Simulation summary

near-interface Si dangling bond with two O and one Si back-bonds at SiO2 on Si(111), 1.4 Å into the amorphous SiO2 from interface 1, total charge 0, reaction: Si-H → bare Si + H in a nearby bond; r2SCAN (remark: one path at one site in one model; the end is hardly a minimum; the products have a lower arrangement; only H's modes are counted, with one too many at the saddle; the same calculation in HSE06 missed its lab check); zero-point correction to the forward barrier (with hydrogen): -0.038 eV; zero-point correction to the forward barrier (with deuterium): -0.027 eV; zero-point correction to the reverse barrier (with hydrogen): -0.003 eV; zero-point correction to the reverse barrier (with deuterium): -0.002 eV; zero-point correction to the reaction energy (with hydrogen): -0.036 eV; zero-point correction to the reaction energy (with deuterium): -0.025 eV